Simulation summary

formula; symmetry; system; functional; remark; result
wurtzite BeO; P63mc; vacancy of O, net spin 1 μB at charge -1 and 0 μB at charge -2; HISS; "one charge is never the lowest (negative U); such values missed their lab check"; free-to-bound emission linewidth at 0 K (hole capture in charge state -2) 0.73 eV
a-InGaZnO (In:Ga:Zn = 3:2:1); -; "In atom (bonded to 5 O; to 6 O without the defect; 2.81 Å from the defect) at an O vacancy holding two H (charge 0; as two H on metals; the missing O was bonded to 2 In, 1 Ga and 1 Zn; nearest metals Zn at 1.7 Å, Ga at 2.0 Å, In at 2.8 Å, In at 2.8 Å and In at 3.2 Å)"; HSE06 on r2SCAN geometries; "such values missed their lab check, which had only other elements; a learned potential made the glass; includes a lasting rearrangement of the glass"; indium-115 quadrupolar coupling C_Q 272 MHz